DFT results

Calculations on the (110) surface of MgHgGe2P4 in I-4 with r2SCAN+rVV10 yield a surface formation energy of 0.86 J/m². Calculations on the (110) surface of La3SbO7 in Cmcm with r2SCAN yield a surface formation energy of 1.09 J/m². With r2SCAN, we obtain for the (301) surface of ScNi4As2 in P42/mnm (no spin) a surface formation energy of 1.63 J/m². Calculations on a (201) slab of BiCuOSe (bismuth copper selenium oxide) in P4/nmm with r2SCAN yield a surface formation energy of 0.49 J/m². With r2SCAN, we obtain for the (10-10) surface of MgZn4O5 in P3m1 a surface formation energy of 1.20 J/m². Calculations on a (001) slab of W₃Ta in Immm with r2SCAN+rVV10 yield a surface formation energy of 3.73 J/m². Calculations on a (011) slab of HgSO₄ (mercury(II) sulfate) in Pmn2₁ with r2SCAN yield a surface formation energy of 0.26 J/m². Calculations on a (100) slab of InRhHo₄ in F4̄3m with r2SCAN yield a surface formation energy of 1.30 J/m². Calculations on a (010) slab of Zr₂HfN in Cmc2₁ with r2SCAN yield a surface formation energy of 1.81 J/m². With r2SCAN, we obtain for a (011̄2) slab of trigonal potassium fluorogermanate a surface formation energy of 0.23 J/m². Calculations on a (112) slab of Ga₇Na₂Ge in P4̄m2 with r2SCAN yield a surface formation energy of 0.55 J/m². Calculations on a (111) slab of A15 CoV₃ (no spin) with r2SCAN yield a surface formation energy of 3.28 J/m². Calculations on a (100) slab of Al₂Ti₃O in P4₁32 with r2SCAN yield a surface formation energy of 2.14 J/m². Calculations on a (011̄1) slab of Ir₂Ru in P3̄m1 with r2SCAN yield a surface formation energy of 2.60 J/m². Calculations on a (101) slab of RuScB₂ in Pnma with r2SCAN yield a surface formation energy of 2.22 J/m². Calculations on the (20-23) surface of ScHf in P-6m2 with r2SCAN yield a surface formation energy of 1.68 J/m². Calculations on the (110) surface of LiGaS2 in Pna21 with r2SCAN (remark: may be polar) yield a surface formation energy of 0.62 J/m². With r2SCAN, we obtain for a (011̄2) slab of Ga₂AgSc₃ in P3̄m1 a surface formation energy of 1.39 J/m². Calculations on a (0001) slab of TiYSbO₆ in P312 with r2SCAN yield a surface formation energy of 1.29 J/m². With r2SCAN, we obtain for the (21-30) surface of ZrNbGa in P63/mmc a surface formation energy of 2.10 J/m². With r2SCAN, we obtain for a (210) slab of InKRb₂F₆ in Fm3̄m (remark: perhaps lowered by a distortion) a surface formation energy of 0.38 J/m². With r2SCAN+rVV10, we obtain for the (110) surface of Cu2CdSnTe4 in I-42m (remark: may be polar) a surface formation energy of 0.50 J/m². With r2SCAN, we obtain for a (111) slab of VTaB₃ in Cmcm a surface formation energy of 2.79 J/m². With r2SCAN+rVV10, we obtain for a (110) slab of InAg₂BSe₄ in I4̄ a surface formation energy of 0.43 J/m². Calculations on a (112) slab of AlFe₆Ge in P4/mmm with r2SCAN yield a surface formation energy of 1.91 J/m². With r2SCAN+rVV10, we obtain for a (010) slab of GaMg₂SbN₄ in Pmn2₁ a surface formation energy of 1.49 J/m². Calculations on the (310) surface of Mn3Pd7 in C2/m with r2SCAN yield a surface formation energy of 1.69 J/m². Calculations on a (001) slab of Bi₃Mg₄Rb in P4/mmm with r2SCAN+rVV10 yield a surface formation energy of 0.28 J/m². Calculations on a (100) slab of Rh₃LaP in I4mm with r2SCAN yield a surface formation energy of 1.55 J/m². With r2SCAN, we obtain for a (105) slab of Zn₄Cu₄Sr₃ in Immm a surface formation energy of 0.81 J/m². Calculations on a (0001) slab of La₂SeCl₂ in R3̄m with r2SCAN+D4 yield a surface formation energy of 0.08 J/m². Calculations on a (010) slab of VSnO₄ in Cmmm with r2SCAN yield a surface formation energy of 0.90 J/m².